Computed values

Formula & Space group & Functional & Volume-normalised absorption cross-section of a small spherical particle in water over 400–700 nm [μm²/μm³] & Volume-normalised absorption cross-section of a small spherical particle in water over 700–1350 nm [μm²/μm³] \\
\hline
Y$_3$ZnC$_3$ & Pmma & r²SCAN+rVV10 & 21 & 9.9 \\
Ca$_2$Pd$_4$InAs$_3$ & P$\bar{4}$m2 & r²SCAN & 29 & 6.5 \\
KMnTc$_2$O$_8$ & P$\bar{3}$m1 & r²SCAN & 3.9 & 0.65 \\
Y$_3$IrPtAgIn$_3$ & P$\bar{6}$ & r²SCAN & 16 & 5.5 \\
SrCaAu$_2$ & P4/mmm & r²SCAN & 35 & 7.5 \\
Zr2Ni3Si5 & Ibam & r²SCAN & 12 & 4.8 \\
Tb$_2$Tl & Pmmn & r²SCAN & 17 & 4.9 \\
NbPd$_4$Pt$_4$ & I4/mmm & r²SCAN & 8.9 & 3.4 \\